First-principles data

Crystal & Space group & System & Method & Remark & Surface energy [J/m2] \\
\hline
SrCaSb & I4/mmm & (100) surface, 7.2 Å film & GGA-PBEsol & - & 0.7 \\
monoclinic scandium sulfide Sc$_{5}$S$_{2}$ & C2/c & (0 0 1) facet, film thickness 6.2 Å & r2SCAN+D3(BJ)-ATM & doubtful: it includes the strain energy of another functional's geometry & 1.5 \\
AuCu & I41/amd & (101) surface, 10.3 Å film & HSEsol+SOC & doubtful: it includes the strain energy of another functional's geometry & 1.7 \\
tetragonal intermetallic Rh$_{2}$ZnIn$_{5}$ & P4$_{2}$/m & (0 0 1) facet, film thickness 10.7 Å & HSE & doubtful: it includes the strain energy of another functional's geometry & 1.3 \\
tetragonal intermetallic Sc$_{5}$PtIn$_{4}$ & P4/mmm & (1 0 1) facet, film thickness 9.6 Å & GGA-PBEsol & - & 1.4 \\
Pb6S2SeTe3 & C2/m & (010) surface, 6.6 Å film & DFT-LDA & doubtful: it includes the strain energy of another functional's geometry & 0.6 \\
cubic intermetallic VMnRuZn & F-43m & (1 1 0) facet, film thickness 4.2 Å & MACE-MPA-0 (machine-learned potential) & - & 1.7 \\
tetragonal intermetallic TaCo$_{4}$Al$_{5}$ & P4/mmm & (1 1 0) facet, film thickness 8.0 Å & HSE & doubtful: it includes the strain energy of another functional's geometry & 2.4 \\
monoclinic zirconium nitride Zr$_{6}$N$_{5}$ & C2/m & (1 1 0) facet, film thickness 4.6 Å & PET-MAD-S 1.6 (machine-learned potential) & - & 2.5 \\
Sc5GeTe5 & C2/m & (100) surface, 12.1 Å film & PET-MAD-S 1.6 (machine-learned potential) & - & 0.9 \\
VCr3 & Cmcm & (001) surface, 8.1 Å film & DFT-LDA & doubtful: it includes the strain energy of another functional's geometry & 3.7 \\
hexagonal scandium titanium tin nitride ScTiSnN & P6$_{3}$mc & (11-20) facet, film thickness 7.9 Å & DFT-LDA & doubtful: it includes the strain energy of another functional's geometry & 1.8 \\
Nb2O3 & C2/c & (110) surface, 8.8 Å film & r2SCAN+D3(BJ)-ATM & doubtful: it includes the strain energy of another functional's geometry & 2.1 \\
hexagonal Hf$_{3}$Ti$_{3}$GeSi$_{2}$ & P-62m & (10-10) facet, film thickness 18.1 Å & r²SCAN & - & 2.6 \\
orthorhombic intermetallic Ca$_{2}$MgPd$_{2}$ & Immm & (0 1 0) facet, film thickness 11.7 Å & SevenNet-0 (machine-learned potential) & - & 0.8 \\
tetragonal intermetallic MgSc$_{5}$Ir$_{4}$ & P4/mmm & (1 0 1) facet, film thickness 12.3 Å & PET-MAD-S 1.6 (machine-learned potential) & - & 2.2 \\
monoclinic intermetallic Mn$_{2}$Fe & C2/c & (0 0 1) facet, film thickness 7.8 Å & vdW-DF-cx & doubtful: it includes the strain energy of another functional's geometry & 3.4 \\
HT-TiPtGe & Pnma & (001) surface, 3.7 Å film & r²SCAN & - & 1.8 \\
hexagonal TmH$_{3}$ (thulium trihydride) & P6$_{3}$/mmc & (10-11) facet, film thickness 8.3 Å & GGA-PBEsol & doubtful: the cells may differ in a second way, such as a distortion that only some of them made, so their differences needn't come from the stated change & 0.8 \\
monoclinic SrSbO$_{2}$Cl & P2$_{1}$/m & (0 1 0) facet, film thickness 4.2 Å & SevenNet-0 (machine-learned potential) & - & 0.3 \\
Ta7Mo & I4/mmm & (100) surface, 11.5 Å film & EAM (force field) & - & 2.0 \\
tetragonal intermetallic Y$_{2}$Rh$_{2}$Au & P4/mbm & (1 0 0) facet, film thickness 3.6 Å & TM & doubtful: it includes the strain energy of another functional's geometry & 1.6 \\
orthorhombic InGaPAs & Pmm2 & (1 0 0) facet, film thickness 10.1 Å & r²SCAN & - & 0.7 \\
tetragonal intermetallic Mg$_{4}$Pt$_{5}$Cu & P4/mmm & (1 0 1) facet, film thickness 11.6 Å & N12 & doubtful: it includes the strain energy of another functional's geometry & 1.9 \\
Ir3Pt & I4/mmm & (100) surface, 5.8 Å film & vdW-DF2 & doubtful: it includes the strain energy of another functional's geometry & 2.1 \\
orthorhombic gold tin antimonide AuSnSb & Pbca & (0 0 1) facet, film thickness 6.6 Å & r²SCAN & - & 0.3 \\
tetragonal intermetallic WRhPtNi & I-4m2 & (1 0 0) facet, film thickness 9.5 Å & MACE-MPA-0 (machine-learned potential) & - & 2.6 \\
cubic iridium silicide Ir$_{2}$Si & Fm-3m & (3 1 1) facet, film thickness 11.8 Å & mBEEF & doubtful: it includes the strain energy of another functional's geometry & 2.6 \\
monoclinic scandium cobalt titanium silicide ScCoTiSi$_{2}$ & C2/m & (0 1 0) facet, film thickness 5.8 Å & MACE-MPA-0 (machine-learned potential) & - & 2.1 \\
tetragonal intermetallic LaAu$_{2}$ZnGa & I-4m2 & (1 0 0) facet, film thickness 6.5 Å & PET-OMat-S (machine-learned potential) & - & 0.9 \\
Y3AuZn2 & P4/mmm & (110) surface, 5.0 Å film & r²SCAN & - & 1.2 \\
tetragonal intermetallic V$_{5}$Cr$_{4}$Zn & P4/mmm & (1 0 1) facet, film thickness 11.4 Å & r2SCAN+rVV10 & - & 3.4 \\